We ran N12-SX on monoclinic Cu₂HgIn₂Se₄S (Cm) (remark: doubtful: it includes the strain energy of another functional's geometry) and found that its energy of mixing from Cu2HgIn2S5 and Cu2HgIn2Se5 in the Cm structure is 1.359 meV/atom.